Nb1 P1 S2 Sc1 in R3m, -1.5% equibiaxial strain in (0001), other strain components zero | r2SCAN meta-GGA | density of states within about 0.2 eV of the Fermi level: 0.405 states/eV per atom
ScAu2 in I4/mmm | DFT-LDA | density of states within about 0.2 eV of the Fermi level: 0.375 states/eV per atom | mean Fermi velocity: 5.638 10⁵ m/s
Ag2 Cu1 Ni3 Sn2 in Pmm2 | r2SCAN meta-GGA | density of states within about 0.2 eV of the Fermi level: 0.492 states/eV per atom
Se1 Te1 Zr1 in P$\bar{6}$m2 | PBE+D3(BJ) | density of states within about 0.2 eV of the Fermi level: 0.423 states/eV per atom